First-principles data

compound & symmetry & case & theory & remark & conduction-band effective mass [m₀] \\
\hline
ordered Ge$_{0.25}$Si$_{0.75}$ & I$\bar{4}$2d, tetragonal & - & PBEsol & doubtful & 0.26 \\
ordered GeIn$_{0.5}$Ga$_{0.5}$BiSe & P3m1, trigonal & 1 + 1 superlattice & LDA & doubtful & 0.20 \\
monoclinic Cd3 Mg3 S1 Se1 Te4 & Cm, No. 8 & (1,1) superlattice & PBEsol & - & 0.12 \\
Nb$_2$GaScO$_8$ & P$\bar{1}$, triclinic & 2 + 2 superlattice & PBEsol & doubtful & 1.67 \\
delafossite copper indium oxide & R$\bar{3}$m, rhombohedral & - & PBEsol & - & 0.49 \\
Ba$_2$OTe & P4/nmm, tetragonal & - & SCAN & - & 0.38 \\
Rb2MnBr2Cl2 & I4/mmm & 1 + 1 superlattice & LDA & not the ground state; doubtful: the gap is so narrow that the bands may be inverted & 1.10 \\
ordered AgIn$_{0.5}$Ga$_{0.5}$O$_2$ & P2/c, monoclinic & 2 + 2 superlattice & PBEsol & - & 0.31 \\